## cubic Li₆NCl₃ (Fm3̄m)
r2SCAN+D4 results
atomic volume: 15.6 Å³ per atom

## hexagonal Ba₄OI₆ (P6₃mc)
r2SCAN+rVV10 results
formation energy: -2.31 eV per atom

## HfP (P-6m2)
r2SCAN results
volumetric mass density: 9.48 g/cc
formation energy ΔE_cp relative to the most competing phases: 196 meV per atom
cohesive energy per atom: 6.12 eV per atom
density of states at the Fermi level: 0.28 per eV per atom
observed: HfP (hexagonal, P63/mmc): density = 9.78 g/cm³ (theoretical (X-ray) density)

## hexagonal ScRh₃Ge₂ (P6/mmm)
r2SCAN results
volumetric mass density: 8.51 g/cc
cohesive energy per atom: 5.38 eV per atom
density of states at the Fermi level: 0.239 per eV per atom